First-principles data

We ran MACE-MPA-0+D3(BJ) (machine-learned potential) on a substitutional Br impurity at the O site in ferroelectric LiNbO₃ (site fraction 1/24) and found that its substitutional energy is 2.93 eV.

When a substitutional As impurity at the Te site (next to 1 In and 2 Sc) in ScInTe₃ in Cc (site fraction 1/18) is calculated with DFT (LDA) (remark: doubtful: it includes the strain energy of another functional's geometry), the substitutional energy is 1.17 eV.

When a substitutional Fe impurity at the Al site in Pt₃Al in P4/mbm (site fraction 1/8) is calculated with MACE-MPA-0 (machine-learned potential), the substitutional energy is 2.26 eV.

We ran r2SCAN+rVV10 on a substitutional Li impurity at the Si site in CsCl-type RuSi (site fraction 1/16) (remark: doubtful) and found that its substitutional energy is -0.52 eV.

We ran PET-OMAD-S (machine-learned potential) on a substitutional C impurity at the B site in Mo₅B₂P in Fmmm (site fraction 1/8) and found that its substitutional energy is 1.63 eV.

When a substitutional Cu impurity at the Rh site in NbRh in P4/mmm (site fraction 1/16) is calculated with DFT-r2SCAN (remark: doubtful), the substitutional energy is 0.95 eV.

We ran r2SCAN+D3(BJ)-ATM on a substitutional Ge impurity at the vanadium site in B2 VRu (site fraction 1/16) (remark: doubtful) and found that its substitutional energy is -1.59 eV.

We ran rev-vdW-DF2 on a substitutional Si impurity at the P site in BaAs₂P in C2/m (site fraction 1/8) (remark: doubtful: it includes the strain energy of another functional's geometry) and found that its substitutional energy is 0.77 eV.